Within HSE06+D3, Ag2ZnSiTe4 in I-4 is found to have an enthalpy of formation of -0.2 eV per atom. Within r²SCAN, Ba2AsF in R-3m is found to have an enthalpy of formation of -2.3 eV per atom. Within r²SCAN, TaMo3 in Fm-3m is found to have an enthalpy of formation of -0.1 eV per atom. Within optB88-vdW, KBaBi in Pnma is found to have an enthalpy of formation of -0.8 eV per atom. Ca2PdH4 in Pnma was studied in r²SCAN, where its enthalpy of formation equals -0.6 eV per atom. Cu4Pb3Ge in I4/mmm was studied in r²SCAN, where its enthalpy of formation equals 0.1 eV per atom. YNbN2 in I41/amd was studied in r²SCAN, where its enthalpy of formation equals -1.5 eV per atom. BaHg5 in P6/mmm was studied in r²SCAN, where its enthalpy of formation equals -0.4 eV per atom. Sr3LaAl3O9 in R3c was studied in HSE06, where its enthalpy of formation equals -3.1 eV per atom. Within r²SCAN, ordered ZnSiAs1.5P0.5 in C2 is found to have an enthalpy of formation of -0.3 eV per atom. Within r²SCAN, Hf2TiGeO8 in I-4 is found to have an enthalpy of formation of -3.2 eV per atom. Cu2Ag2Sn in P4/m was studied in r2SCAN+rVV10, where its enthalpy of formation equals 0.1 eV per atom. Sn2GeTa4O13 in P1 was studied in PBEsol, where its enthalpy of formation equals -2.4 eV per atom. Within r²SCAN, cristobalite-like boron phosphate is found to have an enthalpy of formation of -2.5 eV per atom. NaCaTi2W2Co4GeAs5 in Pm was studied in r²SCAN, where its enthalpy of formation equals -0.6 eV per atom. LiCu5Al6Si11P20Se4 in P1 was studied in HSE06, where its enthalpy of formation equals -0.4 eV per atom. Within r²SCAN, HfTaCAs in P63mc is found to have an enthalpy of formation of -0.9 eV per atom. Lu4Be3O9 in Pnn2 was studied in r2SCAN0, where its enthalpy of formation equals -3.4 eV per atom. Within r2SCAN+rVV10, Sm6Ni15As10 in P63/m is found to have an enthalpy of formation of -0.8 eV per atom. Cu3Sc2AlO6 in P63/mcm was studied in r2SCAN+U, where its enthalpy of formation equals -2.5 eV per atom. Within r²SCAN, tellurium dioxide in P-421m is found to have an enthalpy of formation of -1.1 eV per atom. As measured, TeO2 (P41212) has a formation enthalpy of -77.3 kcal/mol (298 K). NbNiOs in Pnma was studied in r²SCAN, where its enthalpy of formation equals -0.2 eV per atom. Within r²SCAN, ScNi2B2C in Cmcm is found to have an enthalpy of formation of -0.4 eV per atom. Within r²SCAN, Cu3Ag3Sn2 in P-6m2 is found to have an enthalpy of formation of 0.1 eV per atom.